First-principles data

Compound & Symmetry & System & Functional & Remark & Effective mass of electrons [m_e] \\
\hline
SrCaO₂ & R-3m, No. 166 & 2 + 2 superlattice & DFT (r2SCAN) & - & 0.55 \\
Ca₂LaScCu₂Se₆ & Pm, No. 6 & 1 + 1 superlattice & DFT (r2SCAN) & doubtful & 0.57 \\
CaMgPb₂P₄ & I-4, No. 82 & 3 + 3 superlattice & DFT (r2SCAN) & - & 0.18 \\
K₂ScInO₄ & P-3m1, No. 164 & 1 + 1 superlattice & MGGAC & - & 0.49 \\
SrAsH & R3m, No. 160 & - & hybrid DFT (HSE06) & - & 0.37 \\
SnS₂ & I-42d, No. 122 & - & DFT (r2SCAN) & - & 0.38 \\
Cd₂Mg₄S₂Te₃Se & Cm, No. 8 & - & optB88-vdW & - & 0.15 \\
Mg₄ZnHgAs₄ & P3m1, No. 156 & 1 + 1 superlattice & DFT (r2SCAN) & - & 0.21 \\
SnPbMg₂Se₂Te₂ & P3m1, No. 156 & 2 + 2 superlattice & DFT (r2SCAN) & doubtful & 0.41 \\
Zn₂SiGeP₂Sb₂ & P1, No. 1 & 1 + 1 superlattice & DFT (PBEsol) & doubtful & 0.32 \\
SrCaAg₂AsP & P3m1, No. 156 & 1 + 1 superlattice & HSEsol & - & 0.07 \\
Ca₂MoSeO₈ & I-4, No. 82 & 1 + 1 superlattice & DFT (PBEsol) & doubtful & 5.54 \\
CsRbH2Te2 & P21/m & 2 + 2 superlattice & r2SCAN+D3(BJ)-ATM & doubtful & 0.71 \\
TlRbLi₂TeSe & Pm, No. 6 & 4 + 4 superlattice & DFT (r2SCAN) & - & 0.48 \\
SrLi₂O₂ & I4₁/amd, No. 141 & - & DFT (PBEsol) & - & 0.44 \\
WMnO₄ & Cmcm, No. 63 & - & DFT (r2SCAN) & not the ground state; doubtful & 1.21 \\
Cu₂InAlS₂Te₂ & P1, No. 1 & - & DFT (PBEsol) & - & 0.11 \\
Zn₂Cd₂SSeTe₂ & P-4, No. 81 & 2 + 2 superlattice & DFT (PBEsol) & - & 0.08 \\
SrY₂Se₂S₂ & P2/m, No. 10 & 3 + 3 superlattice & DFT (PBEsol) & - & 0.42 \\
CsScO₂ & R-3m, No. 166 & - & OFR2 & - & 0.44 \\
GdLuO3 & P3m1 & 1 + 1 superlattice & DFT (PBEsol) & doubtful & 8.74 \\
Y₄C₂SeS & R3m, No. 160 & 2 + 2 superlattice & DFT (r2SCAN) & - & 0.30 \\
Cs₂MnCdBr₆ & P-6m2, No. 187 & 2 + 2 superlattice & SOGGA & not the ground state & 2.51 \\
CsNaZn₂AsP & Pm, No. 6 & 2 + 2 superlattice & DFT (PBEsol) & - & 0.08 \\
SnPbO₂ & Pm, No. 6 & 1 + 1 superlattice & hybrid DFT (HSE06) & - & 0.30 \\
Sr2Y2CuAgSeSTe4 & Cm & 2 + 2 superlattice & DFT (PBEsol) & - & 0.51 \\
RbKCu₂C₄ & P-4m2, No. 115 & 1 + 1 superlattice & DFT (PBEsol) & - & 0.40 \\
CsKCAs2 & Cm & 3 + 3 superlattice & hybrid DFT (HSE06) & doubtful & 1.24 \\
In₃GaTeSeS₂ & Pm, No. 6 & 1 + 1 superlattice & PBEsol+D3(BJ) & doubtful & 0.34 \\
ZrSnPt₂S₂Se₆ & Pm, No. 6 & 1 + 1 superlattice & r2SCAN+rVV10 & - & 0.52 \\
PbSnSe₂ & R3m, No. 160 & - & DFT (PBEsol) & doubtful: the gap is so narrow that the bands may be inverted & 0.23 \\
ZnSiSbAs & I212121 & 1 + 1 superlattice & hybrid DFT (HSE06) & - & 0.11 \\